Calculated properties

At the rev-vdW-DF2 level, Hf3TiCN3 (space group P4mm) (-1% biaxial strain in the (110) plane) shows a density of states within about 0.2 eV of the Fermi level of 0.307 states/eV per atom.
According to PBE+D3(BJ), hexagonal BiSbTe4 (space group P-6m2, #187) has a density of states within about 0.2 eV of the Fermi level of 0.703 states/eV per atom.
According to PW91, hexagonal TiNbC2 (space group P63mc, #186) has a density of states within about 0.2 eV of the Fermi level of 0.463 states/eV per atom.
At the MS2 level, a freestanding sheet of Nb2WMoS6Se2 (+1.5% in-plane biaxial strain) shows a density of states within about 0.2 eV of the Fermi level of 0.497 states/eV per atom.
According to PBE, EuRu2GaAs (space group I4mm) (remark: doubtful) has a density of states within about 0.2 eV of the Fermi level of 1.191 states/eV per atom and a spin polarisation near the Fermi level of 54.34 %.
According to r2SCAN, tetragonal Sr2TiRuO6 (space group P4/mmm, #123) has a density of states within about 0.2 eV of the Fermi level of 0.134 states/eV per atom, a spin polarisation near the Fermi level of -87.51 % and a largest spin moment on one atom of 1.425 μB.
At the LDA level, rhombohedral HgGeAsBi (space group R3m, #160) (constrained to the HgGeSbBi lattice) shows a density of states within about 0.2 eV of the Fermi level of 0.505 states/eV per atom and a mean Fermi velocity of 3.606 10⁵ m/s.
At the LDA+SOC level, a freestanding sheet of MoReS4 (+1.6% in-plane biaxial strain) (remark: doubtful: the average over energy may be far from the value at the Fermi level itself, and can even change the other way) shows a density of states within about 0.2 eV of the Fermi level of 0.590 states/eV per atom.
According to LDA, tetragonal SnH (space group P42/mmc, #131) has a density of states within about 0.2 eV of the Fermi level of 0.310 states/eV per atom and a mean Fermi velocity of 11.10 10⁵ m/s.
According to PBE+D3(BJ), hexagonal VReS4 (space group P-6m2, #187) has a density of states within about 0.2 eV of the Fermi level of 0.895 states/eV per atom.
According to r2SCAN, monoclinic Sn2Pb3Si3 (space group Cm, #8) has a density of states within about 0.2 eV of the Fermi level of 0.214 states/eV per atom.
According to PBEsol, monoclinic CoPt3GeSi3 (space group Pm, #6) (-2% equibiaxial strain in (010)) has a density of states within about 0.2 eV of the Fermi level of 0.279 states/eV per atom.
According to r2SCAN, monoclinic RuPdNi2Ge4 (space group Pm, #6) (+0.5% equibiaxial strain in (001)) has a density of states within about 0.2 eV of the Fermi level of 0.340 states/eV per atom, an energy relative to the unstrained cell of 0.498 meV/atom and a mean in-plane stress, positive in tension of 1.148 GPa.
At the PBEsol level, orthorhombic SrTiSi2 (space group Pmc21, #26) (pressure: 8 GPa) shows a density of states within about 0.2 eV of the Fermi level of 0.731 states/eV per atom.
At the LDA level, tetragonal ordered Hf0.6Zr0.4N (space group I4/mmm, #139) (+2.25% shear deformation between [100] and [001]) shows a density of states within about 0.2 eV of the Fermi level of 0.310 states/eV per atom, an energy relative to the unstrained cell of 2.369 meV/atom and a shear stress of 2.971 GPa.
At the r2SCAN level, HfNb2TiC4 (space group C2/m) (-0.5% biaxial strain in the (100) plane) shows a density of states within about 0.2 eV of the Fermi level of 0.309 states/eV per atom, an energy relative to the unstrained cell of 1.091 meV/atom and a mean in-plane stress, positive in tension of -3.035 GPa.
According to PBE, WC-type molybdenum mononitride (space group P-6m2, #187) (-3% equibiaxial strain in (10-10)) has a density of states within about 0.2 eV of the Fermi level of 0.531 states/eV per atom, a mean Fermi velocity of 6.275 10⁵ m/s, an energy relative to the unstrained cell of 46.02 meV/atom and a mean in-plane stress, positive in tension of -25.02 GPa.
At the rev-vdW-DF2 level, trigonal GaBNAs (space group P3m1, #156) (pressure: 1.5 GPa) shows a density of states within about 0.2 eV of the Fermi level of 0.211 states/eV per atom.
According to LDA, MnCoSb2As2 (space group Pm) (at 8 GPa) has a density of states within about 0.2 eV of the Fermi level of 0.633 states/eV per atom, a spin polarisation near the Fermi level of -46.38 % and a largest spin moment on one atom of 0.664 μB.
According to r2SCAN, rhombohedral Mn2Te3 (space group R-3c, #167) (-0.8% equibiaxial strain in (0001)) has a density of states within about 0.2 eV of the Fermi level of 0.578 states/eV per atom and a largest spin moment on one atom of 3.472 μB.
At the r2SCAN+rVV10 level, a freestanding sheet of WVSe2Te2 shows a density of states within about 0.2 eV of the Fermi level of 0.456 states/eV per atom.
According to r2SCAN+rVV10, hexagonal WN (tungsten mononitride) (space group P63mc, #186) (+2.4% equibiaxial strain in (10-10)) has a density of states within about 0.2 eV of the Fermi level of 0.603 states/eV per atom and a mean Fermi velocity of 4.350 10⁵ m/s.
According to LDA (VWN), tetragonal ordered Hf0.5Zr0.5N (space group P4/mmm, #123) has a density of states within about 0.2 eV of the Fermi level of 0.315 states/eV per atom and a mean Fermi velocity of 9.835 10⁵ m/s.
At the rSCAN level, rhombohedral Mg2Sn3O5 (space group R3m, #160) (constrained to the Mg2Zn3O5 lattice) shows a density of states within about 0.2 eV of the Fermi level of 0.287 states/eV per atom.